Simulation summary

Ca16HfZr15O48 (space group P-1) | r²SCAN0 | ρ 4.82 g cm⁻³ | ΔE vs. competing phases 0 meV/atom
PtGd (100) (space group Pnma, no. 62) | r²SCAN+rVV10 | surface energy γ 1.53 J/m^2
Ba6Fe8S15 (space group I4/m) | r²SCAN+rVV10 | bulk modulus 50 GPa
Nb5C2 (space group C2/c, no. 15) | a search for other structures (r²SCAN, from learned potentials' guesses) | energy of the lowest competing structure found in a search relative to this crystal -36 meV/atom
Ni7Al16SnO32 (space group Cm), element: Ni | PBEsol+U+V (U and V by linear response) | largest magnetic moment on any atom calculated with PBEsol+U+V 1.67 μ_B
double perovskite TaNdSr2O6 | r2SCAN (remark: 4f levels left out) | theoretical electronic band gap 4.25 eV
La3B2N4 (space group Immm) | r2SCAN | bulk modulus 144 GPa
AlZr5Sb3 (space group P63/mcm, no. 193) | r2SCAN | modulus of elasticity in shear 72 GPa | tensile modulus 179 GPa
Y5Si4 (space group P21/c, no. 14) | r2SCAN | ρ 4.37 g cm⁻³ | ΔE vs. competing phases 11 meV/atom | cohesive energy 5.20 eV/atom | density of states at the Fermi level 0.44 per eV per atom; vs expt.: Y5Si4 (phase not stated): density = 4.51 g/cm³ (X-ray)
Hf7Ca2O16 (space group R-3, no. 148) | HSE06 | theoretical direct band gap 6.01 eV | theoretical band gap including spin-orbit coupling 5.98 eV
VBaKO4 (space group Pnma, no. 62) | HSE06 | theoretical direct band gap 5.65 eV | theoretical band gap including spin-orbit coupling 5.64 eV
InAsTe (space group Pnma, no. 62) | vdW-DF3-opt2 | mean atomic volume 30.0 Å³ per atom
Na4Sn3S8 (space group C2/c), (11-1) surface | r2SCAN | surface energy γ 0.25 J/m^2
Sr24Hf5VO36 (space group P-1), (011) surface | r2SCAN | surface energy γ 1.06 J/m^2
Nb3SnC (space group Cmcm), (011) surface | r2SCAN | surface energy γ 2.04 J/m^2
BeZn7Te8O32 (001) (space group C2, no. 5) | r2SCAN | surface energy γ 0.95 J/m^2
cubic antiperovskite Mg3AsN | the RPA on formation and cohesion (on r²SCAN's orbitals) | atomisation energy per atom within the random phase approximation (RPA) 3.24 eV/atom
Ni3Cu2Se8 (space group C2/m, no. 12) | r²SCAN+rVV10 | modulus of elasticity in shear 26 GPa | tensile modulus 70 GPa
SnRhMg3 (023) (space group Cmcm, no. 63) | r2SCAN | surface energy γ 1.00 J/m^2
Pd12GaBi3 (space group P4/mmm), (114) surface | r2SCAN | vacuum work function 4.55 eV
AuLaO2 (space group P63/mmc, no. 194) | HSE06 | theoretical direct band gap 3.87 eV | theoretical band gap including spin-orbit coupling 3.49 eV | ρ 7.90 g cm⁻³ | ΔE vs. competing phases 25 meV/atom
ordered BeSn0.875Ge0.125As1.5P0.5 (01-1) (space group P1, no. 1) | r2SCAN (remark: may be polar) | surface energy γ 0.94 J/m^2
ThOs2SiC (space group Cmcm) | r²SCAN+rVV10 | bulk modulus 234 GPa
SnCuF6 (space group P-1, no. 2) | r²SCAN+rVV10 | modulus of elasticity in shear 25 GPa | tensile modulus 61 GPa
Mg2Al2Po5 (space group P-3m1) | r2SCAN | ρ 6.33 g cm⁻³ | ΔE vs. competing phases 54 meV/atom | cohesive energy 2.86 eV/atom
CaSr2P2 (001) (space group Cmc21, no. 36) | r2SCAN (remark: may be polar) | surface energy γ 0.75 J/m^2
dicalcium germanide (Ca2Ge) (space group Pnma, no. 62) | r2SCAN | formation energy from the elements -0.72 eV/atom
MgNiGeO4 (space group Pnma), (121) surface | r²SCAN+U | surface energy γ 1.39 J/m^2
AlZn2O2N (101) (space group Cc, no. 9) | r2SCAN | surface energy γ 1.68 J/m^2
Sc2Sb (space group P4/nmm, no. 129) | r2SCAN (remark: the magnetic order is undecided) | magnetization M 0.14 Bohr magnetons per atom
Os3Re (20-21) (space group P63/mmc, no. 194) | r2SCAN | vacuum work function 5.21 eV
dolomite-type SrSnB2O6 | DD-RSH-CAM | theoretical Eg (DD-RSH-CAM) 8.01 eV